Calculated properties

r²SCAN run on oxygen vacancy (V_O) close to the interface between amorphous La2O3 and amorphous HfO2, 3.5 Å into the amorphous La2O3 from interface 2, at a site bonded to 4 La (remark: one site in one model; the glass itself may hold the carrier; a lower electronic state wasn't relaxed; includes a wider rearrangement of the stack; not converged with the cell's size; the same calculation in HSE06 missed its lab check) finished: ε(+1/0) − E_VBM, a-La2O3 = 3.11 eV